Simulation summary

formula & case & functional & remark & stable charge with the Fermi level at the VBM of amorphous Si3N4 [e] & stable charge with the Fermi level at the CBM of amorphous Si3N4 [e] \\
\hline
N dangling bond (backed by two Si) with Se in place of the N near the interface of SiO2 on Si3N4 & 4.4 Å deep in a-Si3N4, measured from interface 1 & HISS & one site in one model; shallow levels aren't counted & 2 & 0.00 \\